Simulation summary

compound, symmetry, system, functional, remark, result
amorphous SiO2 with 4.1 F per nm², -, "reaction BuSH → SBu* + H* (by S-H scission, opening one of the surface's Si-O bonds; BuSH = butanethiol), 1.45 nm² cell", r²SCAN+rVV10, this method missed its lab check on barriers; an unconfirmed saddle; one patch of a glass that a learned potential made; the slab has a lower form, "activation barrier from the adsorbed state 1.65 eV; transition-state level, with the zero of energy at the separated reactants 0.99 eV"
"N-doped amorphous Ga-Zn-O (one N_O, Ga:Zn = 1:5)", -, "at an O site originally bonded to Zn at 1.88 Å, Zn at 1.90 Å, Ga at 1.98 Å, Fermi level at the conduction band minimum, against ½N2 and ½O2", r²SCAN, "a learned potential made the glass; not checked against measurements, and a related check on crystals missed; one site in one model; includes a lasting rearrangement of the glass", formation energy of the defect in the +1 charge state 4.89 eV; formation energy of the defect in the -1 charge state 4.09 eV
Si–N bond cleavage in Si(NH2)2(OH)-NHSiH3 (a silicon nitride cluster model) by OH⁻ with N(CH3)4⁺ in aqueous solution, -, "3 further explicit waters, etchant at 1 mol/L, its parts already together, associative path", ωB97M-V/C-PCM//B3LYP-D4, this method missed its lab check, "ΔG_RC relative to isolated reactants (T = 25 °C) -4.5 kJ mol⁻¹; G_rel of the 1st TS (forming Si–O bond, 25 °C, zero at separated reactants) 47.4 kJ mol⁻¹; ΔG for forming the first intermediate, an adduct, from the separate reactants at 25 °C 21.2 kJ mol⁻¹; ΔG(separated reactants → TS2) at 25 °C (H transfer) 55.5 kJ mol⁻¹; Gibbs free energy change from the separated reactants to the second intermediate, an adduct, at 25 °C 47.7 kJ mol⁻¹; TS3 free energy vs. free reactants (Si-N bond rupture, 25 °C) 52.0 kJ mol⁻¹"
h-BN, P63/mmc, Ti on B's site, r²SCAN+rVV10 with HSE06 band edges, such peaks were too low in GaN; this method missed its lab check on levels, PL band maximum ħω_max for radiative capture of a VBM hole in charge state 0 2.71 eV
SrPd2Bi2, No. 129, r2SCAN structure, HSE06 + Boltzmann transport with a constant mean free path, "the same calculation in r2SCAN missed its lab check; without dispersion, so weakly bound layers or chains may lie too far apart; a component's sign depends on the scattering that is assumed; so anisotropic that a polycrystal's value can lie far from the mean", "ordinary low-field Hall coefficient R_H for B ∥ a at 295 K (negative for electrons) 3.65 ×10⁻¹⁰ m³/C; weak-field ordinary Hall constant at 295 K for a c-axis field (positive if hole-like) 1.43 ×10⁻¹⁰ m³/C; low-field ordinary Hall constant at 295 K, averaged over field directions (positive if hole-like) 2.91 ×10⁻¹⁰ m³/C"
bare Ru(0001), -, "Si atom (in Cl2Si; bonded to 2 Cl, and to 3 Ru of the surface) of reacted Si2Cl6 (split into ClSi (on Ru), 3 × Cl (on Ru) and Cl2Si (on Ru)), coverage 0.99 per nm²", PBEsol ΔSCF on r²SCAN+rVV10 geometries, not checked against measurements; other products may be lower, chemical shift of the silicon 2p3/2 binding energy relative to Si with 3 Cl and one Si as neighbours in Si2Cl6 vapour after adding the work function of the surface without adsorbate -3.23 eV
low-density a-InGaZnO4 model with ρ = 5.53 g·cm⁻³, -, "H atom (neighbours Zn at 1.75 Å (which has 2 O), Zn at 1.77 Å (3 O); nearest O at 2.61 and 2.91 Å) at an O vacancy holding two H (charge +1; as two H on metals; the missing O was bonded to 1 Ga and 2 Zn; nearest metals Zn at 1.8 Å, Ga at 2.2 Å, Zn at 2.5 Å, Zn at 3.3 Å and Ga at 3.7 Å)", HSE06 on r²SCAN geometries, a learned potential made the glass; the structure isn't a minimum in HSE06; this form is never the stable one in HSE06, ¹H Fermi contact hyperfine coupling 580 MHz; weakest principal hyperfine coupling to the hydrogen-1 nucleus 579 MHz; principal hyperfine parameter A_ii of ¹H (second largest in magnitude) 580 MHz; largest-magnitude principal value of the ¹H hyperfine tensor 582 MHz
non-crystalline In–Ga–Zn oxide with [In]:[Ga]:[Zn] = 3:1:1, -, "O atom (neighbours Ga at 1.85 Å (which has 4 O), In at 2.15 Å (6 O), In at 2.18 Å (6 O); 3.21 Å from the defect) at an O vacancy (charge 0; the missing O was bonded to 2 In and 1 Ga; nearest metals Ga at 1.6 Å, In at 1.9 Å, In at 2.6 Å, In at 3.5 Å and In at 3.7 Å), 1 eV broadening, energy scale calibrated to ZnO's measured peak", r²SCAN with half a core hole, not checked against measurements; a learned potential made the glass; it may ionize in a larger cell, O K-edge absorption cross section at the 1st of 2 peaks 1.23 Mb; peak absorption cross section at the oxygen K edge (2nd peak out of 2) 0.76 Mb